Within PBEsol on HSE06 geometries, a zirconium-on-hafnium substitution paired with an indium-on-hafnium substitution in monoclinic HfO2 (P21/c, #14) (charge +1, spin 1, about C1 symmetry, nucleus: Zr with 7 O at 2.04 to 2.22 Å, part of the defect, 2.15 Å from the atom with the most spin) is found to have a net spin within the atom's Voronoi cell of -0.013 electrons.